Simulation summary

V2WO7 (P21/c) / r²SCAN+U+rVV10 / theoretical density 6.29 g/cm3 / decomposition energy (negative if stable) 32 meV atom⁻¹; vs experiment: V2WO7 (monoclinic, C2): density = 5.41 g/cm³ (directly measured, not X-ray)
monoclinic AlAuSi$_{2}$ (C2/m) / r2SCAN / theoretical density 6.16 g/cm3 / decomposition energy (negative if stable) 36 meV atom⁻¹ / cohesive energy 4.26 eV per atom / electronic density of states at the Fermi level N(E$_{F}$) 0.14 per eV per atom
K2NiF4-type O$_{4}$Sr$_{2}$Zr / r2SCAN / theoretical density 5.07 g/cm3 / decomposition energy (negative if stable) 34 meV atom⁻¹ / cohesive energy 6.33 eV per atom
orthorhombic Al$_{4}$CoLa (Pmma) / r2SCAN / theoretical density 4.68 g/cm3 / decomposition energy (negative if stable) -3 meV atom⁻¹ / cohesive energy 4.34 eV per atom / electronic density of states at the Fermi level N(E$_{F}$) 0.20 per eV per atom; vs experiment: density = 4.61 g/cm³ (orthorhombic)
trigonal CoMnNi$_{2}$Si$_{2}$ (P$\bar{3}$m1) / r2SCAN / theoretical density 7.09 g/cm3 / decomposition energy (negative if stable) 42 meV atom⁻¹ / cohesive energy 4.91 eV per atom / electronic density of states at the Fermi level N(E$_{F}$) 0.33 per eV per atom
SrAgBi (Pnma) / r²SCAN+rVV10 / theoretical density 7.81 g/cm3 / decomposition energy (negative if stable) 6 meV atom⁻¹ / cohesive energy 3.26 eV per atom / electronic density of states at the Fermi level N(E$_{F}$) 0.01 per eV per atom
trigonal BaNi$_{9}$ (P$\bar{3}$) / r2SCAN / theoretical density 7.26 g/cm3 / decomposition energy (negative if stable) 31 meV atom⁻¹ / cohesive energy 4.36 eV per atom / electronic density of states at the Fermi level N(E$_{F}$) 1.11 per eV per atom
NiCu2 (Immm) / r2SCAN / theoretical density 9.32 g/cm3 / decomposition energy (negative if stable) 44 meV atom⁻¹ / cohesive energy 4.10 eV per atom / electronic density of states at the Fermi level N(E$_{F}$) 0.52 per eV per atom